Simulation summary

PET-MAD-S 1.6+D3(BJ) (machine-learned potential) gives tetragonal MgF₂ (started as Pnnm) an energy difference ΔE vs. the rutile-type polymorph of 0.00 meV atom⁻¹.
PET-OMAD-S (machine-learned potential) gives fluorite-type MgH₂ an energy difference ΔE vs. the rutile-type polymorph of 76.47 meV atom⁻¹.